r²SCAN run on Si (space group No. 227), [100] tensile test at a constant confining pressure of 8 GPa, other stresses relaxed, stress and strain measured from the hydrostatically compressed state finished: volume change at 15% tensile strain = 6.5 %, volume change at 17.5% tensile strain = 7.7 %, volume change at 20% tensile strain = 8.9 %
r²SCAN run on C (space group Fd-3m), in shear on (110) along [001], other stresses relaxed finished: volumetric strain at a shear strain of 19.2% = 4.7 %, volumetric strain at a shear strain of 20.1% = 5.5 %
r²SCAN run on CSi (space group No. 186), polytype 4H, balanced biaxial tensile strain parallel to (0001), thickness free to relax finished: ΔV/V0 at 12% biaxial strain = 23.5 %, ΔV/V0 at 14% biaxial strain = 27.8 %, ΔV/V0 at 16% biaxial strain = 32.1 %, ΔV/V0 at 18% biaxial strain = 36.5 %, ΔV/V0 at 20% biaxial strain = 41.0 %, ΔV/V0 at 22% biaxial strain = 45.6 %
r²SCAN run on AlN (space group P63mc), ordered alloy with Fe on 1 of 8 Al sites, wurtzite structure, neutral Al7FeN8 cell of symmetry P3m1, in shear on (10-10) along [-12-10], other stresses relaxed finished: volumetric strain at a shear strain of 21% = -2.0 %, volumetric strain at a shear strain of 22.9% = -2.5 %, volumetric strain at a shear strain of 24.5% = -3.0 %, volumetric strain at a shear strain of 26.2% = -3.6 %, volumetric strain at a shear strain of 28% = -4.4 %
r²SCAN run on GaN (space group P63mc), ordered alloy with In on 1 of 2 Ga sites, wurtzite structure, neutral GaInN2 cell of symmetry P3m1, In fills whole (0001) planes, in tension along [0001], other stresses relaxed finished: volume change at 1% tensile strain = 0.5 %, volume change at 2.5% tensile strain = 1.3 %, volume change at 5% tensile strain = 2.7 %, volume change at 7.5% tensile strain = 4.3 %, volume change at 10% tensile strain = 6.1 %, volume change at 12.5% tensile strain = 8.2 %
r²SCAN run on Ir (space group No. 225), under [110] uniaxial compressive stress (remark: past the first instability in r2SCAN) finished: relative volume change at 19% compressive strain = -0.5 %, relative volume change at 20% compressive strain = 0.2 %, relative volume change at 22% compressive strain = 1.3 %
r²SCAN run on LiNbO3 (space group No. 161), structure type LiNbO3, tensile axis ∥ [10-11], other σij = 0 (remark: past the first instability in r2SCAN) finished: volume change at 9.4% tensile strain = 6.4 %
r²SCAN run on Ga2O3 (space group No. 12), monoclinic β-gallia structure with a > c > b and β = 104°, tensile loading in the [100] direction, all other stresses zero finished: volume change at 11.2% tensile strain = 5.4 %, volume change at 12.5% tensile strain = 6.5 %
r²SCAN run on NTi (space group No. 225), under equibiaxial tensile strain in the (111) plane, relaxed along the normal (remark: past the first instability in r2SCAN) finished: ΔV/V0 at 20% biaxial strain = 20.0 %
r²SCAN run on AlNi (space group No. 221), hydrostatic tensile loading finished: volumetric strain at 0.8% mean normal strain = 2.4 %, volumetric strain at 2% mean normal strain = 6.1 %, volumetric strain at 4% mean normal strain = 12.5 %, volumetric strain at 6% mean normal strain = 19.1 %, volumetric strain at 8% mean normal strain = 26.0 %
r²SCAN run on Cu (space group No. 225), under (111)[-1-12] shear, all other stress components relaxed (remark: past the first instability in r2SCAN) finished: volumetric strain at a shear strain of 14% = 0.7 %, volumetric strain at a shear strain of 17.5% = 1.2 %, volumetric strain at a shear strain of 21% = 1.8 %, volumetric strain at a shear strain of 24.5% = 2.5 %, volumetric strain at a shear strain of 28% = 3.2 %, volumetric strain at a shear strain of 31.5% = 4.0 %
r²SCAN run on Mo (space group No. 229), under (112)[-1-11] shear, all other stress components relaxed finished: volumetric strain at a shear strain of 19.2% = 1.3 %, volumetric strain at a shear strain of 21% = 1.5 %
r²SCAN run on Ta (space group No. 229), [111] tensile test at a constant confining pressure of 8 GPa, other stresses relaxed, stress and strain measured from the hydrostatically compressed state finished: volume change at 12.5% tensile strain = 3.3 %, volume change at 15% tensile strain = 4.3 %, volume change at 17.5% tensile strain = 5.3 %, volume change at 20% tensile strain = 6.4 %